Computed values

* 6H-ZnS in P63mc: PBEsol unit cell dimension a 3.785 Å, lattice parameter c 18.57 Å [measured: a = 3.82, c = 18.72 Å (6H)]